Calculated properties

1. rhombohedral Bi₂Se₃, vanadium dopant on a bismuth site: DFT-HSE06 (remark: this method missed its lab check on levels) zero phonon line (hole capture at charge -1) 0.55 eV, relaxation energy (hole capture at charge -1) 0.29 eV, mean phonon energy (hole capture at charge -1) 18 meV, lower bound on the Huang Rhys factor (hole capture at charge -1) 16.3, classical barrier to nonradiative capture (hole capture at charge -1) 0.06 eV
2. CH₂CHCHCH* dissociation to CH₂CHCCH* + H* at the (100) surface of iridium: RPBE//rev-vdW-DF2 activation barrier from the adsorbed reactant 0.43 eV
3. α-cristobalite SiO₂(101) with a single-silanol density of 4.9 nm⁻², band of the Si-O stretch of OH bonded to Si and Y (one mode per cell) at the reacting site after the step Y-O-H* + HfCl4 → Y-O-HfCl3* + HCl (earlier: YCp3 binds at O-H and loses Cp as CpH, then H2O replaces the grafted group's Cp with OH, releasing CpH (twice)), cell area 1.6 nm²: r2SCAN+rVV10 (remark: one OH had gained or lost an atom beforehand, which the equation doesn't show; the product may have lower forms) mean length of the stretching bonds 1.645 Å, Cartesian force constant between the bond's two atoms (along the bond) 23.4 eV/Å², share of the named motion in the band 79 %
4. SiH2I2 adsorbed on Si-terminated TaSi2(10-12) precovered with 3.9 N(CH3)2 per nm², 1.53 nm² cell: optB88-vdW//rev-vdW-DF2 (remark: the same calculation in rev-vdW-DF2 missed its lab check on clean surfaces; an adsorbed state may be short-lived; it may split as it lands) adsorption energy (negative if bound) -0.54 eV
5. amorphous In-Ga-Zn oxide (In:Ga:Zn = 3:1:2), O atom (bonded to 1 In, 1 Ga and 1 Zn; 2.86 Å from the defect) at an O vacancy (charge +2; the missing O was bonded to 1 In, 2 Ga and 1 Zn; nearest metals Zn at 2.2 Å, Ga at 2.3 Å, Ga at 2.4 Å, In at 2.5 Å and Zn at 3.4 Å): HSE06 on r2SCAN geometries (remark: such values missed their lab check; a learned potential made the glass) quadrupole coupling C_Q of ¹⁷O 5.15 MHz
6. rutile SnO₂, magnesium interstitial defect, charge state +2, free-carrier scattering neglected, defect concentration 1 × 10²⁰ cm⁻³: PBEsol (partly with r2SCAN force constants) + T-matrix and Boltzmann transport (remark: the same calculation in r2SCAN missed its lab check on dopants that give free carriers; the defect's scattering is probably a little low) mean phonon-defect scattering rate from the force-constant change alone (1.5 THz) 2.8 ns⁻¹, mean phonon-defect scattering rate from the force-constant change alone (2 THz) 12 ns⁻¹, mean phonon-defect scattering rate from the force-constant change alone (3 THz) 85 ns⁻¹, mean phonon-defect scattering rate from the force-constant change alone (4 THz) 87 ns⁻¹, mean phonon-defect scattering rate from the force-constant change alone (6 THz) 100 ns⁻¹, mean phonon-defect scattering rate from the force-constant change alone (8 THz) 150 ns⁻¹
7. a Si dangling bond (backed by two O and one Si) near the interface of SiO2 on Si(110), 1.4 Å into the amorphous SiO2 from interface 1, total charge 0, reaction: among the atoms of Si• + H2S, a step that breaks S-H and forms Si-H: RPBE (remark: one path at one site in one model; a more direct path may be much lower; the reactants have a lower arrangement; not checked against measurements) forward barrier 0.17 eV
8. alpha-Al2O3 (space group R-3c), Ge on Al's site next to Si on Al's site, charge +1, spin 1/2, about C1 symmetry, nucleus: Si with 6 O at 1.73 to 1.88 Å, part of the defect, 3.69 Å from the atom with the most spin: r2SCAN on HSE06 geometries (remark: this charge is never the stable one; the isotropic part lacks core polarization) isotropic ²⁹Si hyperfine coupling a -16.9 MHz, axial ²⁹Si hyperfine coupling b (A∥ = a + 2b) -0.80 MHz
9. HCOOH adsorbed on Ru(101̄5) with an O precoverage of 8.9 nm⁻², surface cell area 1.35 nm²: rev-vdW-DF2 (remark: the search may have missed a lower arrangement of the layer) shortest bond from adsorbate O to surface Ru 2.19 Å, longest O-C bond length within the adsorbate 1.30 Å, C-H bond length within the adsorbate 1.10 Å, O-H bond length within the adsorbate 1.02 Å
10. zinc blende AlAs, hydrogen-vacancy pair (Hᵢ–V_As), charge -1, Cs symmetry, local vibrational mode: the 3rd highest of 5, a bend or wag of H across its bonds to Al and Al: HSE06 at r2SCAN's lattice harmonic wavenumber (64-site cell, one k-point) 511 cm-1
11. amorphous Ga₂O₃, O atom (bonded to 3 Ga; 3.85 Å from the defect) at an O vacancy holding two H (charge +2; as one H on metal and a hydroxyl; the missing O was bonded to 3 Ga; nearest metals Ga at 1.8 Å, Ga at 1.9 Å, Ga at 2.3 Å, Ga at 3.0 Å and Ga at 3.7 Å): HSE06 on r2SCAN geometries (remark: such values missed their lab check; a learned potential made the glass) quadrupole coupling C_Q of ¹⁷O 5.03 MHz
12. TiO₂(001) (anatase, hydroxylated, terminal OH at 4.7 nm⁻²), surface O atom (bonded to H and Ti, and to Al of the adsorbate; donating an H bond to O; level with the adsorbate-free surface's top heavy atom) beside intact adsorbed AlCl3, adsorbate coverage of 0.78 per nm²: HSE06 ΔSCF on r2SCAN+rVV10 geometries (remark: its lab check passed, but had no case like this; the real surface's full reconstruction is left out) core-level O 1s binding energy (from the vacuum level of the adsorbate-free surface, calibrated to one measured line) 537.33 eV, core-level O 1s binding-energy shift (relative to the substrate's own line) 1.57 eV
13. pristine copper (111) substrate, Cl atom (bonded to P; one of 3 alike) of intact adsorbed POCl3, adsorbate coverage of 1.14 per nm²: PBEsol ΔSCF on r2SCAN+rVV10 geometries (remark: its lab check passed, but had no case like this; at best metastable, as a reacted form is lower) core-level Cl 2p3/2 binding energy (from the Fermi level, calibrated to one measured line) 200.34 eV
14. monoclinic (P21/c) Hf₀.₅Zr₀.₅O₂ with La on 6.25% and Gd on 6.25% of cation sites and compensating vacancies on 3.12% of O sites, zero pressure, one Hf₁₄Zr₁₄La₂Gd₂O₆₂ SQS: DFT-HSE06 (remark: not checked against measurements) shortest edge of the pseudocubic cell 5.186 Å, middle edge of the pseudocubic cell 5.237 Å, longest edge of the pseudocubic cell 5.344 Å
15. HfZrO₄ (hafnium zirconium oxide) (space group Pc, monoclinic), gallium-fluorine pair (Ga_Hf–F_O), polar orthorhombic phase, Hf and Zr in alternate (001) planes, charge -1, spin 1/2, on the O site with 2 Hf and 1 Zr at a mean 2.11 Å, about C1 symmetry, nucleus: O with 1 Ga at 1.97 Å, 1 Hf at 2.09 Å and 1 Zr at 2.10 Å, 1.97 Å from the atom with the most spin: r2SCAN on HSE06 geometries (remark: this charge is never the stable one; in a test radical the isotropic part was over 25% off the all-electron value) isotropic ¹⁷O hyperfine coupling a -108 MHz, axial ¹⁷O hyperfine coupling b (A∥ = a + 2b) -11.7 MHz
16. MgO (space group Fm-3m), Ga on Mg's site next to Li on Mg's site, charge +1, spin 1/2, about Cs symmetry, nucleus: Ga with 6 O at 1.99 to 2.06 Å, part of the defect, 3.61 Å from the atom with the most spin: r2SCAN on HSE06 geometries (remark: HSE06, which gave the structure, may spread the hole too far; the isotropic part lacks core polarization; in a test radical the isotropic part was over 25% off the all-electron value) isotropic ⁶⁹Ga hyperfine coupling a -6.54 MHz, axial ⁶⁹Ga hyperfine coupling b (A∥ = a + 2b) 0.24 MHz
17. freestanding (111)-oriented HfO₂ thin film 6 cation layers thick, cut from the ferroelectric orthorhombic Pca2_1 phase, polar axis c, with 1 × (OH⁻ added on the positive face and H⁺ added on the negative face), doped with 1 La for Hf and 1 interstitial H per 45 Å² cell, dopants in the outermost cation layer at the polarization's negative face: one-shot HSE06 on r2SCAN+rVV10 orbitals and geometries (remark: not checked against measurements) solution energy (taking up hexagonal La2O3 and H2O and giving off monoclinic HfO2) -1.744 eV per La
18. a-In–Ga–Zn–O with cation ratio In:Ga:Zn = 1:3:2, O atom (bonded to 1 In, 1 Ga and 2 Zn; 3.84 Å from the defect) at an O vacancy (charge +2; the missing O was bonded to 2 In, 1 Ga and 1 Zn; nearest metals Zn at 2.2 Å, In at 2.3 Å, In at 2.3 Å, Ga at 2.9 Å and Ga at 3.2 Å): DFT-r2SCAN (remark: such values missed their lab check; a learned potential made the glass) quadrupole coupling C_Q of ¹⁷O -2.59 MHz, field-gradient asymmetry η 0.64
19. exchange reaction SiH(OCH₃)₃(g) + BH₃(g) → SiH₂(OCH₃)₂(g) + BH₂OCH₃(g): r2SCAN-D4//ωB97X-D3(BJ) (remark: not checked against measurements) activation enthalpy at 298 K (from separated reactants, singlet path) -17.4 kJ/mol
20. water-phase oxidation of Si-H in the SiGe model cluster Si(GeH₃)₃-H by H₂O₂ with HCl, 3 additional explicit water molecules, 1 M preassociated etchant, single-step oxidation: ωB97M-V/C-PCM//B3LYP-D4 (remark: this method missed its lab check; the change with temperature is unreliable; probably too high, as this functional overestimates saddles with a long O-O bond) log10 of the Eyring rate per bond in s⁻¹ (80 °C, 1 mol/L of preassociated etchant) -9.3
21. uncovered Ti(0001) surface, reaction NH3 → NH2* + H* (dissociative adsorption), 1.19 nm² surface cell: transition-state theory on RPBE//r2SCAN+rVV10 (remark: r2SCAN+rVV10 missed its lab check on barriers; its electronic state is in doubt; r2SCAN+rVV10's magnetism here may be an artefact) log10 of the rate constant of crossing the barrier in s⁻¹ (from the adsorbed state, 100 °C) 6.2, log10 of the rate constant of crossing the barrier in s⁻¹ (from the adsorbed state, 200 °C) 7.5, log10 of the rate constant of crossing the barrier in s⁻¹ (from the adsorbed state, 300 °C) 8.3, log10 of the rate constant of crossing the barrier in s⁻¹ (from the adsorbed state, 400 °C) 8.9
22. oxygen vacancy near the a-ZrO₂/a-SiO₂ interface, within non-crystalline ZrO₂, 0.3 Å from interface no. 1: HISS (remark: one site in one model; a lower structure may be missing; the same calculation in HSE06 missed its lab check) transition level above valence band of amorphous ZrO2 (+2/0) 3.85 eV
23. Mg on Ga's site with added H near the interface of amorphous HfO2 on amorphous InGaZnO4, 3.1 Å into the amorphous InGaZnO4 from interface 1: HISS (remark: one site in one model; involves a charge at which the stack's own anions bond to each other; its depth differs with its charge; the same calculation in HSE06 missed its lab check) transition level above valence band of amorphous InGaZnO4 (+2/0) 1.98 eV
24. pristine (110) facet of Mo, ordered monolayer of the thiol C6HF5S (R-SH → RS* + ½ H2, R = pentafluorophenyl), areal density 4.09 nm⁻², 2-molecule supercell: rev-vdW-DF2 (remark: this kind of calculation missed its lab check; such tilts were far too large) mean tilt of the tails from the surface normal 8 degrees
25. formation of SiH₃* and Cl* from SiH₃Cl* on the Ni/Si-terminated NiSi(111) slab with PF₃ preadsorbed at a surface density of 2.6 nm⁻², surface cell area 1.16 nm²: harmonic transition-state theory on optB88-vdW//rev-vdW-DF2 (remark: the same calculation in rev-vdW-DF2 missed its lab check on clean surfaces' barriers) log10 of the backward rate constant in s⁻¹ (300 °C, per site at unit coverages) -5.0
26. zinc blende SiGe, hydrogen-vacancy pair (Hᵢ–V_Si), atomically ordered alloy, net magnetization 0 μB/cell (q = +1), 1 μB/cell (q = 0): DD-r2SCAN transition level above valence band (+1/0) 0.07 eV, transition level below conduction band (+1/0) 1.02 eV
27. 4H-SiC, gallium-boron pair (Ga_Si–B_C), lowest formation energy configuration for each q: DFT-r2SCAN (remark: the pair may not be bound; not checked against measurements) relaxation volume (charge -2, Fermi level at the valence band top) 9.6 Å³, relaxation volume (charge -2, Fermi level at the conduction band bottom) 8.9 Å³, slope of the formation energy with tensile biaxial strain in the (001) plane (charge -2, Fermi level at the valence band top) -181 meV/%, slope of the formation energy with tensile strain under uniaxial stress along [100] (charge -2, Fermi level at the valence band top, minimum over orientations) -77 meV/%, slope of the formation energy with tensile strain under uniaxial stress along [100] (charge -2, Fermi level at the valence band top, maximum over orientations) -70 meV/%
28. a-In–Ga–Zn–O with cation ratio In:Ga:Zn = 5:1:3, Zn atom (bonded to 5 O; 3.90 Å from the defect) at an O vacancy (charge +2; the missing O was bonded to 2 In and 2 Zn; nearest metals Zn at 1.8 Å, Zn at 2.0 Å, In at 2.4 Å, In at 2.4 Å and Ga at 3.1 Å): DFT-r2SCAN (remark: such values missed their lab check; a learned potential made the glass; includes a lasting rearrangement of the glass) quadrupole coupling C_Q of ⁶⁷Zn 18.1 MHz, field-gradient asymmetry η 0.46
29. wurtzite ZnO (space group P6₃mc, hexagonal), nitrogen-silver pair (N_O–Ag_Zn), charge 0, spin 1, about C1 symmetry, nucleus: Ag with 1 N at 2.02 Å and 3 O at 2.15 to 2.25 Å, part of the defect, 2.02 Å from the atom with the most spin: PBEsol on HSE06 geometries (remark: transition-metal guests' couplings missed their lab check; the ground state is unsure; rough, as it's sensitive to the k-mesh; the orbital term is left out, and may be large) isotropic ¹⁰⁷Ag hyperfine coupling a -16.1 MHz, axial ¹⁰⁷Ag hyperfine coupling b (A∥ = a + 2b) -15.3 MHz
30. fluorine incorporated in place of oxygen in an amorphous oxide of In, Ga and Zn in the atomic ratio 10:1:1, at an O site with original In–O bond lengths of 2.09, 2.15, 2.26 and 2.42 Å: HISS (remark: a learned potential made the glass; not checked against measurements; one site in one model) Fermi level, counted upwards from the conduction band minimum, at which the ion takes two electrons and parts into a neutral O vacancy and a distant ion (charge +1) 0.43 eV
31. diffusion of the Ir vacancy along the coincidence interface of IrAl(110) with O-terminated α-quartz SiO2(0001), matched at 10:6 surface cells, rotated by 0°, SiO2 strained by 1.4% and -0.6%: DFT-PBEsol (remark: the same calculation in r2SCAN missed its lab check; an idealized interface) segregation energy from the same defect in bulk IrAl (negative if bound) -0.17 eV
32. Si-H bond scission in Si(SiH₃)F₂-H by HF₂⁻ and NH₄⁺ in aqueous solution (model of silicon), associative reaction path, 1 M etchant as a preformed complex, 3 added explicit waters: LC-ωPBE-D3(BJ)/SMD//B3LYP-D4 (remark: this method missed its lab check; no saddle was found, so a constrained structure stands in for it) Gibbs energy of the first transition state relative to the separated reactants (Si-F forms, 25 °C) 32.0 kJ/mol